Calculated properties

Compound  Space group  Case  Theory  Remark  Result
ZnRh<sub>2</sub>O<sub>4</sub> spinel  -  F<sub>O</sub> defect  r2SCAN with HSE06 band edges  -  free-to-bound emission linewidth at 300 K (hole capture in charge state 0) 0.40 eV
SrCaSi  Pnma, no. 62  B<sub>Si</sub> defect  r2SCAN with HSE06 band edges  further charges may be stable  free-to-bound emission linewidth at 300 K (hole capture in charge state -1) 0.22 eV